PBEsol gives the (111) surface of Ag (Fm-3m) (14.0 Å film) a density of states within about 0.2 eV of the Fermi level of 0.279 states/eV per atom.
r2SCAN predicts that tetragonal LiCoAs (P4/nmm, no. 129) has a density of states within about 0.2 eV of the Fermi level of 0.663 states/eV per atom.
PBEsol gives orthorhombic HfMoP2 (Imm2, no. 44) a density of states within about 0.2 eV of the Fermi level of 0.201 states/eV per atom and a mean Fermi velocity of 2.996 10⁵ m/s.
WC gives a (110) film of Nb (about 9 Å thick) a density of states within about 0.2 eV of the Fermi level of 1.284 states/eV per atom.
PBEsol predicts that a (100) slab of orthorhombic Hf2CSi (Pmn2_1, no. 31) (9.6 Å thick film) has a density of states within about 0.2 eV of the Fermi level of 0.395 states/eV per atom.
r2SCAN gives an isolated sheet of monoclinic TiSnSe4 (P2/m, no. 10) (1 layer thick) a density of states within about 0.2 eV of the Fermi level of 0.183 states/eV per atom.
LDA (VWN) predicts that the (110) surface of In (Im-3m) (10.7 Å film) (remark: doubtful) has a density of states within about 0.2 eV of the Fermi level of 0.485 states/eV per atom.
PBEsol gives the (11-20) surface of K4ZnCSe (R3m) (11.1 Å film) (remark: doubtful) a density of states within about 0.2 eV of the Fermi level of 0.194 states/eV per atom.
PBE predicts that α-Sn (remark: doubtful) has a density of states within about 0.2 eV of the Fermi level of 0.086 states/eV per atom.
PBEsol predicts that a (110)-oriented film of CoNiAl2 (thickness of about 8 Å, with substitution of the outermost Al by Fe) has a density of states within about 0.2 eV of the Fermi level of 0.631 states/eV per atom, a spin polarisation near the Fermi level of -27.33 % and a largest spin moment on one atom of 2.892 μB.
PBE gives the (11-20) surface of Mo2C (P-3m1) (7.7 Å film) a density of states within about 0.2 eV of the Fermi level of 0.772 states/eV per atom.
PBE gives B2 RuTi (Pm-3m) a density of states within about 0.2 eV of the Fermi level of 0.265 states/eV per atom and a mean Fermi velocity of 6.728 10⁵ m/s.
PBEsol predicts that W (Im-3m) has a density of states within about 0.2 eV of the Fermi level of 0.460 states/eV per atom and a mean Fermi velocity of 8.250 10⁵ m/s.
PBEsol predicts that orthorhombic PtNiGe (Pmmn, no. 59) has a density of states within about 0.2 eV of the Fermi level of 0.512 states/eV per atom, a shear modulus (Hill average) of 52.93 GPa, a Young's modulus (Hill average) of 145.8 GPa, a Poisson's ratio (Hill average) of 0.378, a longitudinal speed of sound in a polycrystal of 4.514 km/s and a transverse speed of sound in a polycrystal of 2.001 km/s.
PW91 gives a (110)-oriented film of TaNbC2 (≈11-Å-thick layer, film plane {100} in the underlying cubic frame) a density of states within about 0.2 eV of the Fermi level of 0.343 states/eV per atom.
PBE gives a (111)-oriented film of NiSi2 (thickness of about 12 Å, with substitution of the outermost Si by V) a density of states within about 0.2 eV of the Fermi level of 0.590 states/eV per atom, a spin polarisation near the Fermi level of 75.79 % and a largest spin moment on one atom of 1.200 μB.
PBE gives TiN a density of states within about 0.2 eV of the Fermi level of 0.404 states/eV per atom and a mean Fermi velocity of 7.295 10⁵ m/s.
PBE predicts that orthorhombic LiZrNbCu (Pmm2, no. 25) has a density of states within about 0.2 eV of the Fermi level of 0.821 states/eV per atom, a shear modulus (Hill average) of 34.86 GPa and a Young's modulus (Hill average) of 93.11 GPa.
PBE predicts that a (001) slab of orthorhombic WMo2 (Fmmm, no. 69) (13.4 Å thick film) has a density of states within about 0.2 eV of the Fermi level of 0.774 states/eV per atom.
r²SCAN+rVV10 predicts that an isolated sheet of monoclinic HfVS4 (P2/c, no. 13) (1 layer thick) has a density of states within about 0.2 eV of the Fermi level of 0.326 states/eV per atom, a spin polarisation near the Fermi level of 95.52 % and a largest spin moment on one atom of 1.197 μB.
PBE predicts that a (100) slab of orthorhombic RbHg2 (Imma, no. 74) (10.6 Å thick film) has a density of states within about 0.2 eV of the Fermi level of 0.553 states/eV per atom.
LDA gives tetragonal SrAg2Si2 (I4/mmm, no. 139) a density of states within about 0.2 eV of the Fermi level of 0.285 states/eV per atom.
optB88-vdW gives a (100) slab of collapsed tetragonal CaFe2As2 (7.9 Å thick film) (remark: doubtful) a density of states within about 0.2 eV of the Fermi level of 1.091 states/eV per atom.
AM05 gives a (110) slab of tetragonal Zr2CN (P4/mmm, no. 123) (4.7 Å thick film) a density of states within about 0.2 eV of the Fermi level of 0.297 states/eV per atom.
PBE predicts that a (010) slab of orthorhombic NbSn2 (Fddd, no. 70) (7.4 Å thick film) has a density of states within about 0.2 eV of the Fermi level of 0.707 states/eV per atom.
r2SCAN gives the (010) surface of CoAl6 (Immm) (7.5 Å film) a density of states within about 0.2 eV of the Fermi level of 0.474 states/eV per atom.
PBEsol gives a (010) slab of monoclinic CrPd3Co2O6 (C2/m, no. 12) (8.5 Å thick film) a density of states within about 0.2 eV of the Fermi level of 0.628 states/eV per atom, a spin polarisation near the Fermi level of 4.29 % and a largest spin moment on one atom of 2.000 μB.
PBE predicts that a (10-10) slab of CdI2-type RhTe2 (6.8 Å thick film) (remark: doubtful) has a density of states within about 0.2 eV of the Fermi level of 0.409 states/eV per atom.
PBEsol gives a (001) slab of tetragonal TaNb2C3 (I4/mmm, no. 139) (13.5 Å thick film) a density of states within about 0.2 eV of the Fermi level of 0.321 states/eV per atom.
PBE predicts that a (110) slab of cubic CoTi (Pm-3m, no. 221) (6.2 Å thick film) (remark: doubtful) has a density of states within about 0.2 eV of the Fermi level of 0.782 states/eV per atom.
AM05 predicts that a (311) slab of bcc Sr (6.5 Å thick film) (remark: doubtful) has a density of states within about 0.2 eV of the Fermi level of 0.705 states/eV per atom.
PBE gives a (110) slab of tetragonal Mn2CoAu (P4/mmm, no. 123) (4.2 Å thick film) (remark: not the ground state; doubtful) a density of states within about 0.2 eV of the Fermi level of 0.677 states/eV per atom and a spin polarisation near the Fermi level of -19.62 %.